DFT results

DFT-PBE gives the (11-20) surface of Nb2CN (space group P3m1) (6.6 Å film) a density of states within about 0.2 eV of the Fermi level of 0.554 states/eV per atom.
DFT-PBEsol gives zinc blende SiGe a lattice constant a of 5.537 Å, a density of 3.941 g/cm³, a mean distance to the nearest neighbour of 2.397 Å and a mean distance from Ge to its 4 nearest neighbours of 2.397 Å.
WC predicts that In_Sn in tetragonal SnSiGe2 (space group P-4m2) (1 in every 8 substituted) (remark: doubtful: it includes the strain energy of another functional's geometry) has a substitution energy of 0.29 eV.
r²SCAN+D3(BJ) gives the (100) surface of Mg2SnSiN4 (space group I-4) (7.1 Å film) a theoretical band gap of 0.00 eV.